Calculated properties

When the reaction H* + H* → H2(g) (recombinative desorption) at neighbouring atoms of two dimers in one row (Si-H and Si-H) on H-covered, Si-terminated Ge(001)-2×1 surface (2.56 nm² surface cell) is calculated with r2SCAN+rVV10, the transition-state interatomic distance of the H–H bond made in the reaction is 0.82 Å, the TS bond length of the shorter of the two Si–H bonds that are cleaved is 2.22 Å, the TS bond length of the longer of the two Si–H bonds that are cleaved is 2.23 Å and the minimum possible magnitude of the imaginary frequency at the saddle point is 365 cm⁻¹.